| formula | space group | case | functional | remark | result |
|---|---|---|---|---|---|
| AlB3N3P | P-6m2 | - | r2SCAN+rVV10 | - | cell volume per atom 14.0 Å³ per atom |
| C10H8N2S2 | P21/c | under 1.5 GPa | HSE06+D3 | - | longest S bond length in the first coordination shell 1.736 Å; (V − V_0)/V_0 -9.722 % |
| Zr6PdSe2 | P-62m | under 15 GPa | HSE06 | - | density of electronic states g(E) within roughly 0.2 eV on either side of the Fermi level 0.356 states/eV per atom |
| Gd2Sc2O | P4/mmm | under 8 GPa | HSE06 | - | density of electronic states g(E) within roughly 0.2 eV on either side of the Fermi level 0.502 states/eV per atom; spin polarization near E_F 2.98 %; maximum site-projected spin moment 6.958 μB |
| TiSn3S7Te | P3m1 | - | MS2 | doubtful: it includes the strain energy of another functional's geometry | formation energy per atom -0.65 eV per atom |
| HfPtAu7 | Imm2 | - | SevenNet-0 (machine-learned potential) | - | compression modulus 138 GPa |
| Hf3Pt2CoAl3 | P-62m | - | PBEsol | - | cell volume per atom 16.4 Å³ per atom |
| Hg2Mg3SSe4 | R3m | - | HSE06 | - | cell volume per atom 26.8 Å³ per atom |